r²SCAN ΔSCF gives the S_O-Lu_Hf associate in monoclinic HfO2 (charge +1, on the O site with 3 Hf at 2.04 to 2.14 Å, atom: S with 1 O at 1.72 Å, 3 Hf at 2.51 to 2.67 Å and 1 Lu at 2.69 Å, part of the defect) (remark: such values missed their lab check, which had only other elements) a S 2p core-level binding energy shift relative to substitutional S on the O site in charge state 0 of 2.86 eV, an initial-state component of the S 2p XPS chemical shift, referenced to sulfur substituting for oxygen in the 0 charge state of 2.80 eV and a final-state contribution to the S 2p core-level shift relative to S on the O site in charge state 0 of 0.06 eV. HSE06 ΔSCF on r²SCAN geometries predicts that the P_S-Nb_Mo associate in 2H-MoS2 (2H polytype, at the measured lattice, charge 0, atom: S with 2 Mo at 2.40 Å and 1 Nb at 2.45 Å, 2.5 Å from the defect) (remark: such values missed their lab check, which had only other elements) has a S 2p core-level shift relative to the perfect crystal of -0.51 eV. r²SCAN ΔSCF predicts that the Zn_Ga-S_O associate in monoclinic Ga2O3 (charge +3, on the Ga site with 6 O at 1.94 to 2.08 Å and the O site with 4 Ga at 1.87 to 2.07 Å, atom: S with 2 O at 1.59 Å, 1 Zn at 2.31 Å and 1 Ga at 2.45 Å, part of the defect) (remark: such values missed their lab check, which had only other elements) has a S 2p core-level binding energy shift relative to substitutional S on the O site in charge state 0 of 5.69 eV, an initial-state component of the S 2p XPS chemical shift, referenced to sulfur substituting for oxygen in the 0 charge state of 5.42 eV and a final-state contribution to the S 2p core-level shift relative to S on the O site in charge state 0 of 0.27 eV. r²SCAN ΔSCF gives the S_N-Cd_Ga associate in α-GaN (charge 0, atom: S with 3 Ga at 2.22 to 2.23 Å and 1 Cd at 2.42 Å, part of the defect) (remark: such values missed their lab check, which had only other elements) a S 2p core-level binding energy shift relative to substitutional S on the N site in charge state +1 of -0.74 eV, an initial-state component of the S 2p XPS chemical shift, referenced to sulfur substituting for nitrogen in the +1 charge state of -0.75 eV and a final-state contribution to the S 2p core-level shift relative to S on the N site in charge state +1 of 0.01 eV. r²SCAN ΔSCF on HSE06+D3(BJ) geometries gives an added S atom (bonded to 3 Al at 2.23 to 2.38 Å; 1.0 Å into the amorphous Al2O3 from the interface) at S on O's site (charge 0; 1.0 Å into the amorphous Al2O3 from the interface) in a stack of a-Al2O3 on monolayer MoS2 (remark: atoms' shifts narrowly missed their lab check; one small model of the interface; includes this model's interface dipole) a sulfur 2p binding-energy shift relative to the mean line inside defect-free monolayer MoS2 of -1.79 eV. r²SCAN ΔSCF predicts that the Sc_Si-S_C associate in 4H-CSi (4H polytype, charge +1, on the C site with 4 Si at 1.89 Å and the Si site with 4 C at 1.88 to 1.89 Å, atom: S with 3 Si at 2.17 Å and 1 Sc at 2.46 Å, part of the defect) (remark: such values missed their lab check, which had only other elements) has a S 2p core-level binding energy shift relative to substitutional S on the C site in charge state +2 of -0.85 eV, an initial-state component of the S 2p XPS chemical shift, referenced to sulfur substituting for carbon in the +2 charge state of -0.90 eV and a final-state contribution to the S 2p core-level shift relative to S on the C site in charge state +2 of 0.05 eV.